{"compound": "Ti9Nb4Al11", "space_group": "Cmmm", "method": "DFT (r2SCAN)", "magnetization [T]": 0.064, "spin polarization at EF [%]": 12}
{"compound": "Np2O2BrCl", "space_group": "P4mm", "method": "DFT (r2SCAN)", "magnetization [T]": 0.79}
{"compound": "C5H10Cl2CuN4", "space_group": "P-1", "method": "r2SCAN+rVV10", "magnetization [T]": 0.050}
{"compound": "rubidium yttrium uranium telluride (Rb3YU2Te6)", "space_group": "C2/m, no. 12", "method": "r2SCAN+rVV10", "magnetization [T]": 0.15}
{"compound": "intermetallic LaY2Ni", "space_group": "Cmcm, no. 63", "method": "DFT (r2SCAN)", "magnetization [T]": 0.10, "spin polarization at EF [%]": 28}
{"compound": "Y2MgMnO6", "space_group": "P21/c", "method": "r2SCAN+U", "magnetization [T]": 0.32}
{"compound": "CrMnRuSi", "space_group": "F-43m", "method": "DFT (r2SCAN)", "magnetization [T]": 0.23, "spin polarization at EF [%]": 95}
{"compound": "N3OSr8", "space_group": "P63mc, no. 186", "method": "r2SCAN+rVV10", "magnetization [T]": 0.041, "spin polarization at EF [%]": 76}
{"compound": "Na3NiSiO4(CO3)", "space_group": "P21/m", "method": "r2SCAN+U", "magnetization [T]": 0.080}
{"compound": "TlNiInF6", "space_group": "P312", "method": "r2SCAN+U", "magnetization [T]": 0.15}
{"compound": "lithium uranium oxide (Li5UO6)", "space_group": "C2/m, no. 12", "method": "DFT (r2SCAN)", "magnetization [T]": 0.10, "spin polarization at EF [%]": -85}
{"compound": "C15H12CoN6O3", "space_group": "P-1, no. 2", "method": "r2SCAN+rVV10", "magnetization [T]": 0.087}
{"compound": "Ba3Au", "space_group": "Pnma", "method": "DFT (r2SCAN)", "magnetization [T]": 0.026, "spin polarization at EF [%]": 4}
{"compound": "manganese chromium vanadium telluride (MnCr2VTe6)", "space_group": "R3, no. 146", "method": "r2SCAN+rVV10", "magnetization [T]": 0.55, "spin polarization at EF [%]": 95}
{"compound": "manganese vanadium oxide (MnVO4)", "space_group": "Pc, no. 7", "method": "r2SCAN+U", "magnetization [T]": 0.77}
{"compound": "intermetallic YTaFe4", "space_group": "F-43m, no. 216", "method": "DFT (r2SCAN)", "magnetization [T]": 0.96, "spin polarization at EF [%]": 6}
{"compound": "intermetallic Sc12ZrAl3", "space_group": "P4/mmm, no. 123", "method": "DFT (r2SCAN)", "magnetization [T]": 0.075, "spin polarization at EF [%]": -10}
{"compound": "intermetallic Y2Co5Zn5", "space_group": "Pmmm, no. 47", "method": "DFT (r2SCAN)", "magnetization [T]": 0.44, "spin polarization at EF [%]": -17}
{"compound": "intermetallic Ba6Cu2Al", "space_group": "Immm, no. 71", "method": "DFT (r2SCAN)", "magnetization [T]": 0.003, "spin polarization at EF [%]": -15}
{"compound": "V11Mo", "space_group": "Immm", "method": "DFT (r2SCAN)", "magnetization [T]": 0.074, "spin polarization at EF [%]": 10}
{"compound": "vanadium chromium manganese silicide (VCrMnSi)", "space_group": "F-43m, no. 216", "method": "DFT (r2SCAN)", "magnetization [T]": 0.50, "spin polarization at EF [%]": -100}
{"compound": "CrO24P6Sn2Ti3", "space_group": "R3, no. 146", "method": "r2SCAN+U", "magnetization [T]": 0.099}
{"compound": "CdInNpBr6", "space_group": "P-31c", "method": "r2SCAN+U", "magnetization [T]": 0.14}
{"compound": "Ba3CrU2S9", "space_group": "P-3m1", "method": "r2SCAN+rVV10", "magnetization [T]": 0.18, "spin polarization at EF [%]": 100}